Simulation summary

Task: estimate the DFT-PBE result for SrLi2Si2 in I4/mmm.
Answer: bulk modulus 37 GPa

Task: estimate the DFT (LDA) result for cubic MnCrGe2 in Fm-3m, No. 225.
Answer: bulk modulus 191 GPa